First-principles data

compound & case & functional & remark & initial-state In 1s binding-energy shift (relative to its element's mean in the defect-free film) [eV] & initial-state In 1s binding-energy shift (relative to the same atom without the defect) [eV] \\
\hline
amorphous In-Ga-Zn oxide (In:Ga:Zn = 2:1:2) & In atom (bonded to 5 O; 3.61 Å from the defect) at interstitial H (charge -1; as a hydroxyl; nearest metals Zn at 2.3 Å, Zn at 2.4 Å, In at 2.5 Å, In at 2.7 Å and In at 3.3 Å) & r2SCAN & not checked against measurements; a learned potential made the glass; metals trap two of the electrons, and in HSE06 such forms are almost never as stable as charge +1; includes a lasting rearrangement of the glass; without the cell's charged background, about 0.2 eV higher per unit of positive charge; with the core hole its sign may differ & -0.09 & -0.17 \\